Calculated properties

crystal & symmetry & method & result \\
\hline
Hg5O3Br & P-1 & the learned potential PET-MAD, at its own relaxed structure and not DFT's & equilibrium volume predicted by a machine-learned interatomic potential 21.03 Å³ per atom; MLFF-predicted E_form after MLFF relaxation -0.349 eV/atom; energy relative to competing phases from a machine-learning potential at its own optimized geometries 42 meV atom⁻¹ \\
MgSO3·5H2O & P1 & r2SCAN+rVV10 & V/N 8.3 Å³ per atom \\
LiLa2OsO6 & P21/c & r2SCAN & ΔEf -2.72 eV/atom \\
MgTa2Ni9 & P-3m1 & PBEsol & V/N 11.8 Å³ per atom \\